DFT results

r²SCAN predicts that orthorhombic Ti3GaB2 (Pmm2) has a formation energy of -0.7 eV per atom.
r²SCAN+U predicts that trigonal K2FeIO6 (P-31c) has a density of 4.05 g/cm³ and an energy above competing phases of 7 meV/atom.